hydroxylated monoclinic HfO₂(1̄11) surface with 2.3 terminal and 2.3 bridging OH groups per nm², reaction [C4H9S]* + MoO2Cl2 → Cl* + [C4H9S]MoO2Cl* at a full inhibitor layer of butanethiol (bound by BuSH + OH* → C4H9S* + H2O; 3.8 per nm²), less one molecule per cell,, in-plane cell area 1.31 nm² by r2SCAN+rVV10 (remark: not checked against measurements; in the adsorbed product the ligand only bridges to the surface) → adsorbed-product state energy with respect to the isolated reactants -1.90 eV